Calculated properties

rMS-RPBEl run on Ti4Si5Ge3 (Cm, no. 8) (remark: doubtful: it includes the strain energy of another functional's geometry) finished: formation energy from the elements = -0.48 eV per atom
r2SCAN meta-GGA run on YTi4Mn5 intermetallic (P4/mmm, no. 123) (remark: doubtful: it includes the strain energy of another functional's geometry) finished: formation energy from the elements = 0.00 eV per atom